DFT results

ωB97M-V//ωB97X-D3(BJ) run on gaseous Fe(C4H6)(CO), name: (butadiene)(carbonyl)iron (remark: spin-contaminated) finished: Fe 3d character of the vertically ionized orbital = 80 %, C 2p character of the vertically ionized orbital = 12 %, O 2p character of the vertically ionized orbital = 6 %, rms radius of the orbital vacated by ionization without geometry relaxation = 1.2 Å
LDA on r²SCAN+rVV10 geometries run on Sc_Al–O_N pair at the 180° (11-20) domain wall in wurtzite AlN, the armchair inversion boundary, charge +1, defect at (0.333, 0.667, 0) and (-0.333, 0.333, 0) of the non-polar parent's cell, one defect per 107 Å² of wall, wall moving held flat (remark: not checked against measurements; uncorrected for its images' field, which can attract the wall) finished: Ea for domain-wall motion past the defect (overall, easy direction) = 2.121 eV, highest overall energy barrier for domain-wall motion past the defect in the harder direction = 2.161 eV
ωB97M(2)//PBE0-D3(BJ) run on gas-phase reaction WF3 → WF2 + F (remark: spin-orbit coupling is treated only roughly; a ground state's spin is unsure) finished: reaction enthalpy at 298 K = 516.9 kJ mol⁻¹
GGA-PBEsol run on a single Mo adatom on Pt(111) (remark: the same calculation in r2SCAN+rVV10 missed its lab check on metal adatoms) finished: Ead, free-atom reference (negative for exothermic adsorption) = -5.442 eV